Calculated properties

r²SCAN shifted to the HSE06 gap predicts that CaFeAsF (P4/nmm) has a refractive index perpendicular to the c axis at 589 nm of 4.44 and a nc(589 nm) of 2.95. DFT-r2SCAN predicts that ZrMo3B2C2 (#38) has a G-modulus of 185 GPa, a Young's modulus of 458 GPa, a Poisson's ratio ν of 0.24, a ρ of 8.02 g/cm3, a B of 290 GPa and a universal elastic anisotropy (AU) of 0.16. DFT-r2SCAN gives MgRuNbO6 (#102) a mean atomic volume of 11.1 A^3/atom. DFT-r2SCAN gives Pd2Pt5B2 (#2) a ħω_p (intraband, unscreened) of 5.44 eV, a minimum Drude plasma frequency over polarization directions of 4.98 eV, a lowest plasmon energy ħω_pl of 22.35 eV, a localised surface plasmon Q factor (−ε1/ε2) for 633 nm light of 0.57, a solar absorptivity of the opaque material of 32 % and a visible transmittance T_vis at a film thickness of 10 nm of 28 %. DFT-r2SCAN gives Y6Si2SeS3 (C2/m) a nearest-neighbour bond length d(Y–Si) of 2.77 Å, a nearest-neighbour bond length d(Y–S) of 2.79 Å and a nearest-neighbour bond length d(Y–Se) of 2.90 Å. DFT-r2SCAN gives Ca4AlGe3 (Pmm2) a calculated energy band gap of 0.00 eV. DFT-HSE06 gives YInGeS4 (#4) a calculated direct gap Eg^dir of 2.19 eV and a calculated E_gap with SO coupling of 2.14 eV. DFT-r2SCAN gives Ho2NiGe6 (#38) a Vzz(Ni) of -3.05 ×10²¹ V/m², a (Vxx − Vyy)/Vzz at the Ni site of 0.36, a magnitude of the Ni quadrupole coupling constant of 11.9 MHz and a highest nuclear quadrupole resonance frequency of nickel of 6.09 MHz.